First-principles data

Crystal  Case  Functional  Remark  Isotropic hyperfine parameter a for In-115 [MHz]  ¹¹⁵In HFCC (smallest-magnitude principal component) [MHz]  Principal value of A(¹¹⁵In) with the second-largest magnitude [MHz]  ¹¹⁵In hyperfine interaction along the principal axis of strongest coupling [MHz]
glassy InGaZnO4  In atom (neighbours O at 2.04, 2.13, 2.19, 2.20 and 2.24 Å; nearest metal Ga at 3.13 Å; 2.39 Å from the defect) at an O vacancy (charge +1; the missing O was bonded to 1 In, 1 Ga and 2 Zn; nearest metals Ga at 1.9 Å, Zn at 2.3 Å, In at 2.4 Å, Zn at 2.4 Å and In at 3.6 Å)  DFT (r2SCAN)  not checked against measurements; a learned potential made the glass; it may ionize in a larger cell; this method's Ga and In couplings were 30 to 70% too small in two measured radicals; the isotropic part lacks core polarization; this form is never the stable one in HSE06  175  169  170  187